With DFT (r2SCAN), we obtain for ordered PdTe$_{0.5}$Se$_{0.5}$S (P1) (-1% (001) biaxial strain) a maximum distance from Te to its first-shell neighbors of 2.583 Å and a strain component in the direction normal to (001) of 1.907 %.